DFT results

anatase TiO2 with 1 La for Ti and 1 Cl for O in 16 formula units (lowest arrangement found, stress-free, space group P1) was studied in r²SCAN+rVV10 (remark: not checked against measurements), where its mean bond length of La equals 2.369 Å, its effective coordination number of La equals 5.8, its mean bond length of Ti equals 1.919 Å and its effective coordination number of Ti equals 5.3.